{"formula": "bare Pt(111) as against amorphous SiO₂ with 4.1 × 10¹⁴ OH/cm²", "case": "initial uptake of HfCl4 after the inhibitor 3-hexyne (100 Pa; a layer with a one-molecule gap in each cell wherever it stays), P_prec = 10 Pa", "xc": "transition-state theory on rev-vdW-DF2//r2SCAN+rVV10 (no better than guessing on published processes)", "remark": "this method missed its lab check on sticking probabilities; first steps on ideal surfaces, not a film's selectivity; one patch of a glass that a learned potential made; the limits are for a further step that takes 1 s or no time; the slab has a lower form; this approach missed its lab check on selectivity; uptake on Pt(111) may be too low", "lower bound on log10 of the ratio of uptake rates, Pt(111) to SiO₂, at 150 °C": -8.7, "lower bound on log10 of the ratio of uptake rates, Pt(111) to SiO₂, at 250 °C": -9.8, "lower bound on log10 of the ratio of uptake rates, Pt(111) to SiO₂, at 350 °C": -10.2, "upper limit of the common logarithm of the uptake rate on Pt(111) divided by that on SiO₂, 150 °C": 0.1, "upper limit of the common logarithm of the uptake rate on Pt(111) divided by that on SiO₂, 250 °C": 0.4, "upper limit of the common logarithm of the uptake rate on Pt(111) divided by that on SiO₂, 350 °C": 0.8}